Calculated properties

## La3Al4Ge2 (C2/m), (010) surface, 6.5 Å film
v2-sregTM results
vacuum work function: 3.94 eV

## (001)-oriented monoclinic NaVF4 surface (P21/c), 3.7 Å thick
hybrid DFT (HSE06) results
mean NN distance: 1.907 Å
slab thickness d between the centres of the outermost atoms: 3.112 Å
minimum nearest-neighbour distance: 1.814 Å

## HfTaS2Se2 (Cm), sheet, 1 layer
HSEsol results
computed electronic band gap: 0.00 eV

## Ti3Hf2C2N3 (C2), O substituting for C (next to 2 Hf and 4 Ti), 1 in 10
DFT (PBEsol) results
substitution energy: -3.46 eV

## tetragonal Ru2Al3 (I4/mmm), Cr on the Ru site, 1/10 substitution
DFT (PBEsol) results
electronic DOS in a window of about ±0.4 eV centered on the Fermi energy: 0.305 states/eV per atom
spin polarization ratio near the Fermi energy: -2.71 %
total spin moment m_s of the cell: 3.088 Bohr magnetons
maximum atom-resolved spin moment: 2.614 Bohr magnetons

## (001)-oriented tetragonal TiW2 surface (I4/mmm), 9.5 Å thick
rev-vdW-DF2 results
electronic DOS in a window of about ±0.2 eV centered on the Fermi energy: 1.613 states/eV per atom

## orthorhombic Y3As2PO12 (C222)
DFT (PBEsol) results
formation energy: -2.41 eV atom⁻¹

## (10-11)-oriented hexagonal HfV6Sn6 surface (P6/mmm), 12.4 Å thick
DFT (r2SCAN) results
vacuum work function: 4.40 eV

## half-Heusler MgNiSb (F-43m), In on the Mg site, 1/8 substitution
DFT (r2SCAN) results
electronic DOS in a window of about ±0.4 eV centered on the Fermi energy: 0.431 states/eV per atom

## monoclinic In2Ga4As5Sb (C2), P on the As site (site 1 of 3), 1/10 substitution
DFT-LDA results
remark: doubtful: it includes the strain energy of another functional's geometry
substitution energy: -0.03 eV

## tetragonal Ba2Ti2O5 (P4/mmm), neutral missing Ti atom, pure-element reservoirs, 36-atom supercell
r²SCAN+SOC results
energy of formation: 3.02 eV

## Sb3AsS6 (P21/m), Br substituting for S (site 3 of 6), 1 in 24
r²SCAN+D3(BJ)-ATM results
remark: doubtful
substitution energy: -0.49 eV

## Ta5Nb2MoC8 (C2/m), neutral B interstitial, 32-atom cell, from the pure elements
DFT (r2SCAN) results
energy of formation: 2.93 eV

## (11-20)-oriented trigonal ordered Ba0.5Sr0.5CuSi surface (P-3m1), 6.1 Å thick
DFT (r2SCAN) results
γ_surf: 0.90 J/m2

## (101)-oriented tetragonal TaSn2 surface (I4/mcm), 4.3 Å thick
hybrid DFT (HSE06) results
remark: doubtful: the cells may differ in a second way, such as a distortion that only some of them made, so their differences needn't come from the stated change
vacuum work function: 4.41 eV

## Mg14InGa (P4/mmm), neutral Mg vacancy (site 3 of 5), 64-atom cell
DFT (PBEsol) results
remark: doubtful
electronic DOS in a window of about ±0.4 eV centered on the Fermi energy: 0.389 states/eV per atom

## La4InGa2 (R-3m)
DFT (r2SCAN) results
electronic DOS in a window of about ±0.4 eV centered on the Fermi energy: 0.890 states/eV per atom

## (001)-oriented monoclinic Fe3Pt4Ni2 surface (C2/m), 7.6 Å thick
r²SCAN+rVV10 results
magnetization M: 1.49 μB per atom

## (11-20)-oriented hexagonal Co surface (P6/mmm), 9.7 Å thick
hybrid DFT (HSE06) results
vacuum work function: 4.61 eV
observed: Co (hcp, P63/mmc): work function = 5 eV

## RbKNaSb (P-3m1)
DFT (PBEsol) results
remark: without LO-TO splitting
ω_max(Γ): 148 1/cm

## cubic ZrAg2In (Fm-3m)
DFT (r2SCAN) results
electronic DOS in a window of about ±0.2 eV centered on the Fermi energy: 0.359 states/eV per atom
average Fermi velocity: 6.723 10⁵ m/s

## (110)-oriented tetragonal ordered W0.1Mo0.9 surface (P4/mmm), 8.9 Å thick
hybrid DFT (HSE06) results
vacuum work function: 4.68 eV

## (001)-oriented tetragonal YAu2 surface (I4/mmm), 4.5 Å thick
r²SCAN+SOC results
remark: doubtful: it includes the strain energy of another functional's geometry
γ_surf: 1.23 J/m2

## trigonal SnGeSi10 (P3m1), Al on the Si site (site 9 of 10), 1/40 substitution
DFT-LDA results
computed E_LUMO − E_HOMO: 0.000 eV